Simulation summary

Compound; Space group; Theory; Heat of formation [eV/atom]
ordered Mg0.5Hg0.5Te; R3m, rhombohedral; r2SCAN+rVV10; -0.6
HfNb; P4/nmm; DFT-r2SCAN; 0.1
ScVZn4; F-43m, cubic; DFT-r2SCAN; -0.3
KIn3Cl4; P2/c; r2SCAN+rVV10; -1.3